First-principles data

We ran DFT (LDA) on monoclinic Ti3Ga7 (C2/m, #12) and found that its theoretical band gap is 0.00 eV. When CsHgNO3Cl2 (P63/mmc) (+1% biaxial strain in the (10-10) plane, other dimensions held) is calculated with DFT (r2SCAN), the energy relative to the unstrained cell is 0.056 meV/atom and the mean in-plane stress, positive in tension is 0.320 GPa.